Calculated properties

Q: What does PBEsol ΔSCF on r2SCAN+rVV10 geometries give for an O atom (bonded to C and Al) of intact adsorbed Al(OEt)3 on α-cristobalite SiO2(101) with 4.9 single silanols per nm² (coverage 0.61 per nm²) (remark: its lab check passed, but had no case like this)?
A: The O 1s core ionization energy (relative to the vacuum level of the surface with no adsorbate, calibrated using one experimental peak) is 536.67 eV and the oxygen 1s core-electron binding energy shift (ΔCEBE) from the same level in the substrate is -1.27 eV.

Task: estimate the DD-PBE0 on HSE06 geometries result for the Na–Na complex (Na_{Sr}–Na_{Sr}) in tetragonal SrTiO3 (q = -1, S = 1/2, approximately C1 symmetry) (remark: this charge is never the stable one; some of the distortion may be the host's own).
Answer: spin population summed over all Na atoms 0.00 electrons, spin population summed over all O atoms 1.08 electrons, spin population summed over all Sr atoms -0.01 electrons and spin population summed over all Ti atoms -0.07 electrons

Q: What does ωB97X-D3(BJ) give for the reactant complex of the gas-phase protolysis ScCp2Cl + N2H4 → Sc(NH2NH)Cp2 + HCl (singlet state)?
A: The entropy with respect to the infinitely separated reactants (298 K, 1 bar) is -180.7 J/(mol K) and the Hirshfeld partial charge summed over the first reactant's atoms is -0.21 e.

Q: What does LC-ωPBE-D3(BJ)/SMD//B3LYP-D4 give for the aqueous reaction CH3C(O)OOH + SiH3(OH) → CH3COOH + SiH2(OH)2 (undissociated molecules at 1 mol/L in pure water, no explicit solvent) (remark: checked against only a few measurements)?
A: The G(products) − G(reactants) at 25 °C is -446.1 kJ/mol.